First-principles data

clean W(110), reaction Si2Cl6 → Si2Cl5* + Cl* at a full inhibitor layer of butanethiol (bound by BuSH → C4H9S* + ½ H2; 6.1 per nm²), less one molecule per cell,, 1.48 nm² cell, gas at 10 Pa by transition-state theory on r²SCAN+rVV10 (remark: not checked against measurements; from a constrained structure, not a true saddle; the inhibitors move aside, over an unknown barrier; the reference layer relaxed to a lower form; with estimated vibrations) => log₁₀ of the Arrhenius prefactor for the surface reaction starting from the adsorbed state, in s⁻¹, at 400 °C 12.4, log10 of the first-order rate constant for reaction of the adsorbed species, in s⁻¹, at 400 °C -3.6
clean TiN(100) surface, reaction InMe3 → InMe2* + Me* (InMe3 = trimethylindium) at a full inhibitor layer of aniline (bound by aniline → C6H6N* + ½ H2; 4.5 per nm²), less one molecule per cell,, 1.78 nm² cell, gas at 10 Pa by transition-state theory on r²SCAN+rVV10 (remark: not checked against measurements; its electronic state is in doubt; with estimated vibrations) => log₁₀ of the Arrhenius prefactor for the surface reaction starting from the adsorbed state, in s⁻¹, at 250 °C 13.2, log10 of the first-order rate constant for reaction of the adsorbed species, in s⁻¹, at 250 °C 3.8